First-principles data

When an In atom (bonded to 6 O; to 5 O without the defect; 3.28 Å from the defect) at interstitial H (charge -1; as a hydroxyl; nearest metals Zn at 2.6 Å, Zn at 2.7 Å, Zn at 2.8 Å, In at 2.9 Å and In at 3.3 Å) in a-InGaZnO4 model prepared by cooling at 270 K/ps is calculated with HSE06 on r2SCAN geometries (remark: such values missed their lab check, which had only other elements; a learned potential made the glass; metals trap two of the electrons, and in HSE06 such forms are almost never as stable as charge +1; includes a lasting rearrangement of the glass), the indium-115 quadrupolar coupling C_Q is 175 MHz.